Ba₃SiS₄O [R3m] was studied in SCAN, where its calculated band gap Eg equals 3.3 eV.
Hg₃PI₃ [Pm] was studied in DSH, where its calculated band gap Eg equals 1.9 eV.
Within DFT-HSE06, ScBiS [P4/nmm] is found to have an electronic density of states near the Fermi level (within about 0.2 eV) of 0.059 states/eV per atom.
Within WC, TlHgRhI₆ [P312] is found to have a harmonic mean of the directional hole effective masses of 0.698 m_0.
Within rVV10, Pb₂CdI₆ [P3̄1m] (at 1.5 GPa) (remark: without LO-TO splitting) is found to have a highest Γ-point phonon frequency of 120 cm^-1.
Ti2SiC [P4/mmm] (+1% uniaxial strain along [100]) was studied in SevenNet-l3i5 (machine-learned potential), where its lowest optical phonon frequency at Γ (imaginary shown as negative) equals -201.1 cm^-1.
Within evGW@r2SCAN, Ga2Sb2TeS3Se2 [P1] is found to have a calculated band gap Eg of 2.5 eV.
In4NSbPAs [Cm] (+1.5% uniaxial strain along [010], other dimensions held) was studied in optB88-vdW, where its calculated band gap Eg equals 0.0 eV.